When neutral V$_\text{Zr}$ in Mg$_3$Zr$_2$Ga$_3$ (Pmmm, no. 47) (32-atom simulation cell, with respect to the elemental phases) is calculated with hybrid DFT (HSE06) (remark: doubtful: it includes the strain energy of another functional's geometry), the formation energy is 2.17 eV.